First-principles data

hcp La in P63/mmc, #194 by SevenNet-l3i5 (machine-learned potential) => elastic modulus C44 4.34 GPa, VRH Poisson's ratio 0.407, longitudinal wave velocity of the polycrystalline aggregate 2.412 km s⁻¹, isotropic aggregate VS 0.954 km s⁻¹, θD^el 96.35 K [measured: La (A3 (hexagonal), P63/mmc): Poisson's ratio 0.288; La (dhcp, P63/mmc): Debye temperature 142 K; La (hexagonal, P63/mmc): longitudinal speed of sound 2770 m/s, or 2.77 km/s (293 K); La (α, P63/mmc): transverse speed of sound 1540 m/s]
Ti4MnAg3 in P4/mmm, #123 by MACE-MPA-0 (machine-learned potential) => elastic modulus C44 50.15 GPa, VRH Poisson's ratio 0.366, longitudinal wave velocity of the polycrystalline aggregate 4.676 km s⁻¹, isotropic aggregate VS 2.150 km s⁻¹, θD^el 284.1 K
SiSeO in P31, #144 by PET-MAD-S 1.6 (machine-learned potential) => elastic modulus C44 36.48 GPa, VRH Poisson's ratio 0.244, longitudinal wave velocity of the polycrystalline aggregate 4.886 km s⁻¹, isotropic aggregate VS 2.843 km s⁻¹, θD^el 349.1 K
IrIn2 in Fm-3m, #225, in the unit cell of IrPb2 by vdW-DF2 => elastic modulus C44 11.37 GPa, VRH Poisson's ratio 0.270, longitudinal wave velocity of the polycrystalline aggregate 2.342 km s⁻¹, isotropic aggregate VS 1.315 km s⁻¹, θD^el 143.1 K